[HSE] InY2CaS (P4/mmm, tetragonal): electronic density of states near the Fermi level (within about 0.2 eV) = 0.395 states/eV per atom, G_Hill = 38.05 GPa, Young's modulus (Voigt–Reuss–Hill average) = 93.66 GPa, C11 = 158.4 GPa, C12 = 17.66 GPa, C13 = 11.48 GPa
[rev-vdW-DF2] Pt2CdSi2 (C2/m, monoclinic): electronic density of states near the Fermi level (within about 0.2 eV) = 0.340 states/eV per atom